| formula | symmetry | case | theory | remark | result |
|---|---|---|---|---|---|
| Mg2Zn3S3Te2 | R3m | +1% uniaxial strain along [1-100] | r2SCAN | - | mean atomic volume 24.5 Å³ per atom |
| LiTlS | P3m1, no. 156 | - | HSE06 | - | calculated lowest direct bandgap 2.597 eV |
| MnRh | Pm-3m, no. 221 | +2.4% equibiaxial strain in (110), other strain components zero | HSE06 | - | calculated band-gap energy 0.00 eV |
| Cu5Si | P-62m, no. 189 | uniaxial [11-20] strain of -3%, laterally clamped | PET-MAD-S 1.6 (machine-learned potential) | without LO-TO splitting | ω_max(Γ) 302 cm-1 |